Computed values

With HISS, we obtain for C on O's site in HfO2 (space group Pca21) (on the O site with 4 Hf neighbours at a mean 2.18 Å, net spin 1 μB at charge -1 and 0 μB at charge -2) (remark: this method missed its lab check) a transition level above valence band (-1/-2) of 3.81 eV and a transition level below conduction band (-1/-2) of 3.16 eV.
With r2SCAN+rVV10, we obtain for the band of the symmetric C-H stretch of CH3 bonded to Pt (3 modes per cell) at the reacting site after the step Pt(MeCp)Me3 → C9H15Pt* + H* (Pt(MeCp)Me3 dissociates at a C-H bond of the ring's methyl) on adsorbate-free Ru(0001) (cell covering 1.0 square nanometres) (remark: the product may have lower forms) a mean length of the stretching bonds of 1.093 Å and a Cartesian force constant between the bond's two atoms (along the bond) of 30.5 eV/Å².
With r2SCAN+rVV10//rev-vdW-DF2, we obtain for SiHI2 adsorbed on Si-terminated NbSi2(10-12) precovered with 5.2 I per nm² (1.53 nm² cell) (remark: the same calculation in rev-vdW-DF2 missed its lab check on clean surfaces; the surface itself rearranges) a formation energy (against HI(g), SiH4(g) and H2(g)) of -2.00 eV.
Calculations on the third intermediate in the aqueous cleavage of the Si-N bond of Si(NH2)3-N(SiH3)2 (a cluster model of silicon nitride) by water (helped by acetic acid) (3 further explicit waters, etchant at 1 mol/L, associative path; at this point: adduct) with ωB97M-V/SMD//B3LYP-D4 yield a Si-N Wiberg bond order (bond to the leaving group) of 0.39, an intrinsic atomic orbital charge on the central Si of 1.72 e, an intrinsic atomic orbital charge on the leaving N of -1.12 e and a Si-O Wiberg bond order (new bond) of 0.69.